Computed values

Calculations on the initial uptake of (1,3-cyclohexadiene)(p-cymene)ruthenium with no inhibitor on clean Mo(110) vs. amorphous SiO2 with 4.1 OH/nm² (precursor pressure at the surface 10 Pa) with transition-state theory on rev-vdW-DF2//r²SCAN+rVV10 (no better than guessing on published processes) (remark: this method missed its lab check on sticking probabilities; first steps on ideal surfaces, not a film's selectivity; one patch of a glass that a learned potential made; the limits are for a further step that takes 1 s or no time; the slab has a lower form; this approach missed its lab check on selectivity; uptake on Mo(110) may be too high; uptake on SiO2 may be too low) yield a lower limit of log_10[R_uptake(Mo(110))/R_uptake(SiO2)] at 150 °C of 3.1, a lower limit of log_10[R_uptake(Mo(110))/R_uptake(SiO2)] at 250 °C of 3.9, a lower limit of log_10[R_uptake(Mo(110))/R_uptake(SiO2)] at 350 °C of 4.4, an upper limit of log10(R_Mo(110)/R_SiO2) for uptake at 150 °C of 9.8, an upper limit of log10(R_Mo(110)/R_SiO2) for uptake at 250 °C of 11.8 and an upper limit of log10(R_Mo(110)/R_SiO2) for uptake at 350 °C of 12.4.